First-principles data

amorphous InGaZnO4 of low density (5.24 g/cm³), Ga atom (neighbours O at 1.84, 1.86 and 1.89 Å; H at 1.53 Å; nearest metal Zn at 2.85 Å; 1.53 Å from the defect) at an O vacancy holding one H (charge -1; as H on metal; the missing O was bonded to 2 In and 1 Ga; nearest metals In at 1.6 Å, In at 2.0 Å, In at 2.9 Å, In at 3.5 Å and Ga at 3.5 Å) | LAK on r2SCAN geometries (remark: such values missed their lab check; a learned potential made the glass; metals trap two of the electrons, and in HSE06 such forms are almost never as stable as charge +1) | quadrupole interaction constant C_Q of the ⁷¹Ga nucleus -26.9 MHz | electric-field-gradient (EFG) asymmetry η 0.09